DFT results

formula & symmetry & functional & result \\
\hline
Mg$_{6}$RhPd$_{2}$ & #164 & r2SCAN meta-GGA & states at the Fermi level per eV per atom of its element (Rh 4d) 0.57; states at the Fermi level per eV per atom of its element (Pd 4d) 0.18 \\
PtGe13Si17P & Pm & r2SCAN meta-GGA & states at the Fermi level per eV per atom of its element (Pt 5d) 0.24; states at the Fermi level per eV per atom of its element (Ge 4s) 0.007; states at the Fermi level per eV per atom of its element (Ge 4p) 0.034; states at the Fermi level per eV per atom of its element (Si 3p) 0.046; states at the Fermi level per eV per atom of its element (P 3p) 0.16 \\
Fe$_{2}$C$_{2}$N$_{3}$H$_{3}$F$_{5}$ & #15 & r2SCAN meta-GGA & states at the Fermi level per eV per atom of its element (Fe 3d) 1.16; states at the Fermi level per eV per atom of its element (C 2p) 0.007; states at the Fermi level per eV per atom of its element (N 2p) 0.003; states at the Fermi level per eV per atom of its element (H 1s) 0.00; states at the Fermi level per eV per atom of its element (F 2p) 0.032 \\
Sr$_{2}$LaGaO & #123 & r²SCAN+rVV10 & states at the Fermi level per eV per atom of its element (Sr 4d) 0.20; states at the Fermi level per eV per atom of its element (La 5d) 0.34; states at the Fermi level per eV per atom of its element (La 4f) 0.031; states at the Fermi level per eV per atom of its element (Ga 4s) 0.002; states at the Fermi level per eV per atom of its element (Ga 4p) 0.23; states at the Fermi level per eV per atom of its element (O 2p) 0.003 \\